crystal, system, method, remark, result
gaseous GeH, name: germylidyne radical, ωB97M-V//ωB97X-D3(BJ), -, change in the cation's energy on relaxing from the neutral's geometry 0.00 eV; change in the anion's energy on relaxing from the neutral's geometry -0.01 eV
gaseous ZrCl3(NEtMe), name: trichloro(ethylmethylamido)zirconium, ωB97M-V//ωB97X-D3(BJ), -, change in the cation's energy on relaxing from the neutral's geometry -0.64 eV; change in the anion's energy on relaxing from the neutral's geometry -0.60 eV
gaseous BCl2(NHMe), name: dichloro(methylamino)borane, ωB97M-V//ωB97X-D3(BJ), -, change in the cation's energy on relaxing from the neutral's geometry -0.38 eV
gaseous SiCl3(OtBu), name: (tert-butoxy)trichlorosilane, ωB97M-V//ωB97X-D3(BJ), -, change in the cation's energy on relaxing from the neutral's geometry -0.77 eV
gaseous SiMe(OH)2, name: dihydroxo(methyl)silicon, ωB97M-V//ωB97X-D3(BJ), -, change in the cation's energy on relaxing from the neutral's geometry -1.38 eV; change in the anion's energy on relaxing from the neutral's geometry -0.60 eV
gaseous C2HF, name: fluoroacetylene, ωB97M-V//ωB97X-D3(BJ), -, change in the cation's energy on relaxing from the neutral's geometry -0.22 eV
gaseous SiH2(NSi2H6), name: (disilylamido)dihydridosilicon, ωB97M-V//ωB97X-D3(BJ), -, change in the cation's energy on relaxing from the neutral's geometry -1.22 eV; change in the anion's energy on relaxing from the neutral's geometry -0.84 eV
gaseous GeMe3(OSiMe3), name: trimethyl(trimethylsiloxy)germane, ωB97M-V//ωB97X-D3(BJ), -, change in the cation's energy on relaxing from the neutral's geometry -0.64 eV
gaseous SiF2(OiPr), name: difluoro(isopropoxo)silicon, ωB97M-V//ωB97X-D3(BJ), -, change in the cation's energy on relaxing from the neutral's geometry -1.63 eV; change in the anion's energy on relaxing from the neutral's geometry -0.89 eV
gaseous Ru(EtCp)Et, name: ethyl(ethylcyclopentadienyl)ruthenium, ωB97M-V//ωB97X-D3(BJ), -, change in the cation's energy on relaxing from the neutral's geometry -0.37 eV; change in the anion's energy on relaxing from the neutral's geometry -0.24 eV
gaseous ZnCl2(PMe3), name: dichloro(trimethylphosphine)zinc, ωB97M-V//ωB97X-D3(BJ), -, change in the cation's energy on relaxing from the neutral's geometry (the cation is in loosely held pieces) -0.91 eV
gaseous Mo(CO), name: carbonylmolybdenum, ωB97M-V//ωB97X-D3(BJ), -, change in the cation's energy on relaxing from the neutral's geometry -0.47 eV
gaseous Hf(SiH3)Cl3, name: trichloro(silyl)hafnium, ωB97M-V//ωB97X-D3(BJ), -, change in the cation's energy on relaxing from the neutral's geometry -0.71 eV; change in the anion's energy on relaxing from the neutral's geometry -0.39 eV
gaseous Ni(CO)2(NMe3), name: dicarbonyl(trimethylamine)nickel, ωB97M-V//ωB97X-D3(BJ), -, change in the cation's energy on relaxing from the neutral's geometry -0.66 eV
gaseous AsOCl2, name: dichlorooxoarsenic, ωB97M-V//ωB97X-D3(BJ), spin-contaminated, change in the cation's energy on relaxing from the neutral's geometry -1.09 eV
gaseous POCl2, name: dichlorooxophosphorus, ωB97M-V//ωB97X-D3(BJ), -, change in the cation's energy on relaxing from the neutral's geometry -1.24 eV; change in the anion's energy on relaxing from the neutral's geometry -1.02 eV
gaseous NbCl5(NH3), name: amminepentachloroniobium, ωB97M-V//ωB97X-D3(BJ), -, change in the cation's energy on relaxing from the neutral's geometry -1.00 eV; change in the anion's energy on relaxing from the neutral's geometry -0.37 eV
gaseous Ag(PMe3), name: (trimethylphosphine)silver, ωB97M-V//ωB97X-D3(BJ), -, change in the cation's energy on relaxing from the neutral's geometry -0.08 eV; change in the anion's energy on relaxing from the neutral's geometry (the anion is in loosely held pieces) -0.85 eV
gaseous MnF3, name: manganese trifluoride, ωB97M-V//ωB97X-D3(BJ), -, change in the cation's energy on relaxing from the neutral's geometry -0.79 eV; change in the anion's energy on relaxing from the neutral's geometry -1.09 eV
gaseous mmp, name: 1-methoxy-2-methyl-2-propoxyl radical, ωB97M-V//ωB97X-D3(BJ), -, change in the cation's energy on relaxing from the neutral's geometry (the cation is rearranged) -3.79 eV; change in the anion's energy on relaxing from the neutral's geometry -0.14 eV
gaseous C2F3, name: trifluorovinyl radical, ωB97M-V//ωB97X-D3(BJ), a ground state's spin is unsure, change in the cation's energy on relaxing from the neutral's geometry -0.55 eV
gaseous BFI2, name: fluorodiiodoborane, ωB97M-V//ωB97X-D3(BJ), -, change in the cation's energy on relaxing from the neutral's geometry (the cation is rearranged) -0.28 eV
gaseous tBuOH, name: tert-butanol, ωB97M-V//ωB97X-D3(BJ), -, change in the cation's energy on relaxing from the neutral's geometry -0.51 eV
gaseous MnS2, name: manganese disulfide, ωB97M-V//ωB97X-D3(BJ), spin-contaminated, change in the cation's energy on relaxing from the neutral's geometry (the cation is rearranged) -1.32 eV; change in the anion's energy on relaxing from the neutral's geometry -0.03 eV
gaseous EtCHO, name: propanal, ωB97M-V//ωB97X-D3(BJ), -, change in the cation's energy on relaxing from the neutral's geometry -0.07 eV
gaseous Sn(SiMe3)Cl3, name: trichloro(trimethylsilyl)tin, ωB97M-V//ωB97X-D3(BJ), -, change in the cation's energy on relaxing from the neutral's geometry -0.73 eV
gaseous Al(O)Me, name: methyloxoaluminium, ωB97M-V//ωB97X-D3(BJ), -, change in the cation's energy on relaxing from the neutral's geometry -0.24 eV; change in the anion's energy on relaxing from the neutral's geometry -0.49 eV
gaseous GeMe(OH), name: hydroxo(methyl)germanium, ωB97M-V//ωB97X-D3(BJ), -, change in the cation's energy on relaxing from the neutral's geometry -0.31 eV; change in the anion's energy on relaxing from the neutral's geometry -0.13 eV
gaseous TaCl4(NH2), name: amidotetrachlorotantalum, ωB97M-V//ωB97X-D3(BJ), -, change in the cation's energy on relaxing from the neutral's geometry -1.15 eV; change in the anion's energy on relaxing from the neutral's geometry -0.27 eV
gaseous HfH(vinyl)3, name: hydridotrivinylhafnium, ωB97M-V//ωB97X-D3(BJ), -, change in the cation's energy on relaxing from the neutral's geometry (the cation is rearranged) -3.28 eV
gaseous ZnEt(OEt), name: ethoxo(ethyl)zinc, ωB97M-V//ωB97X-D3(BJ), -, change in the cation's energy on relaxing from the neutral's geometry -0.33 eV
gaseous Hf(CH2SiMe3)Cl3, name: trichloro(trimethylsilylmethyl)hafnium, ωB97M-V//ωB97X-D3(BJ), -, change in the cation's energy on relaxing from the neutral's geometry (the cation is rearranged) -0.78 eV; change in the anion's energy on relaxing from the neutral's geometry -0.61 eV